Formula, Space group, System, Theory, Result
CSiTi2 MAX phase, -, "(10-10)-oriented surface, slab: large", "BEEF-vdW, on RPBE's structures", adsorption energy ΔE_H calculated with the BEEF-vdW functional 0.00 eV
B36BaSc17, R-3m, nonmagnetic calculation, r2SCAN meta-GGA, calculated band-gap energy 0.0 eV